First-principles data

GW (G0W0 from r²SCAN) predicts that a neutral selenium monovacancy (VSe) (site 1 of 2) in Cd$_{5}$ZnS$_{2}$Se$_{4}$ in #157 (36-atom simulation cell) has a computed largest energy gap near the Fermi level of 2.369 eV and a computed energy of the lowest unoccupied state relative to the highest occupied state of 2.369 eV.

revPBE0 predicts that a neutral Te-on-Hg antisite (next to 2 S and 2 Te) in Hg2Zn2STe3 in Cm (32-atom cell) has a computed largest energy gap near the Fermi level of 0.971 eV and a computed energy of the lowest unoccupied state relative to the highest occupied state of 0.971 eV.

PBEsol+D3(BJ) gives a mercury-on-gallium substitution (HgGa) (site 3 of 3) in Ga$_{7}$P$_{3}$As$_{4}$ in #146 (substituted fraction x = 1/14) a computed largest energy gap near the Fermi level of 0.858 eV and a computed energy of the lowest unoccupied state relative to the highest occupied state of 0.000 eV.

DSH predicts that CuC$_{2}$N$_{3}$ in #63 has a computed largest energy gap near the Fermi level of 4.710 eV and a computed energy of the lowest unoccupied state relative to the highest occupied state of 4.710 eV.

vdW-DF-C09 gives a lead-on-scandium substitution (PbSc) in ScGa$_{2}$AlN$_{4}$ in #6 (substituted fraction x = 1/4) a computed largest energy gap near the Fermi level of 1.604 eV and a computed energy of the lowest unoccupied state relative to the highest occupied state of 0.000 eV.

DD-r²SCANH gives a neutral O vacancy (3-fold site) in LiAlSi2O6 in C222 (40-atom cell) a computed largest energy gap near the Fermi level of 7.909 eV and a computed energy of the lowest unoccupied state relative to the highest occupied state of 7.909 eV.

HSE06 predicts that MgPb$_{2}$Se$_{3}$ in #164 has a computed largest energy gap near the Fermi level of 0.876 eV and a computed energy of the lowest unoccupied state relative to the highest occupied state of 0.876 eV.

HISS gives ZnSiO$_{3}$ in #72 (remark: doubtful: a label or description may not fit the structure that was computed) a computed largest energy gap near the Fermi level of 6.370 eV and a computed energy of the lowest unoccupied state relative to the highest occupied state of 6.370 eV.

r²SCAN+D3(BJ) predicts that a neutral platinum monovacancy (VPt) in Cs$_{2}$PtSSe in #44 (35-atom simulation cell) (remark: doubtful: the moment doesn't fit the electron count, so bands are partly filled on this k-mesh) has a computed largest energy gap near the Fermi level of 1.433 eV and a computed energy of the lowest unoccupied state relative to the highest occupied state of 0.000 eV.

HSE06 predicts that Rb$_{2}$PdBr$_{4}$Cl$_{2}$ in #139 has a computed largest energy gap near the Fermi level of 1.362 eV and a computed energy of the lowest unoccupied state relative to the highest occupied state of 1.362 eV.

HSEsol gives neutral antisite germanium on the silicon sublattice (GeSi) (site 2 of 5) in GeSi$_{7}$ in #51 (32-atom simulation cell) a computed largest energy gap near the Fermi level of 0.992 eV and a computed energy of the lowest unoccupied state relative to the highest occupied state of 0.992 eV.

As measured, Si0.5Ge0.5 (alloy, amorphous) has an optical gap of 1.43 eV (film, hydrogenated a-Si,Ge:H, about 50 at.% Ge, magnetron sputtered, Tauc plot). r²SCAN+SOC gives a gallium-on-silicon substitution (GaSi) in SiGe in #59 (substituted fraction x = 1/16) a computed largest energy gap near the Fermi level of 0.325 eV and a computed energy of the lowest unoccupied state relative to the highest occupied state of 0.000 eV.